DFT results

- Si, substitutional Tc, charge +1, spin 1, about Td symmetry, nucleus: Tc with 4 Si at 2.41 to 2.42 Å, part of the defect and with the most spin: r2SCAN on HSE06 geometries (remark: transition-metal guests' couplings missed their lab check; not fully relaxed; the orbital term is left out, and may be large) isotropic ⁹⁹Tc hyperfine coupling a -131 MHz, axial ⁹⁹Tc hyperfine coupling b (A∥ = a + 2b) 0.00 MHz